DFT results

Crystal; Symmetry; measured; Theory; Result
ordered Cs0.5Na0.5Co2As2; P4/mmm; -; PBEsol; ΔEf -0.39 eV/atom
beryllium diboride; Cmcm; BeB2 (phase not stated): density 2.42 g/cm³ (pycnometry); PBE; "crystallographic density Dx 2.21 g/cm^3; signed distance to the hull of all other phases (positive above) -93 meV/atom; cohesion energy 5.51 eV/atom; density of states at the Fermi level 0.08 per eV per atom"